crystal  symmetry  method  reflectance (450 nm) [%]  reflectance (550 nm) [%]  reflectance (633 nm) [%]  reflectance (650 nm) [%]
IrZn15  P-6m2  r2SCAN  67  63  65  65